DFT results

When ordered ZnTe₀.₅S₀.₅ (space group Cm) is calculated with strained cells' stresses (r2SCAN), the P-wave modulus M as provided to AMSET is 101 GPa.
When NaCd₂InS₄ (space group Cm) is calculated with HSE06, with r2SCAN's spin-orbit correction, the computed band gap energy E_g of the photodiode material is 2.22 eV.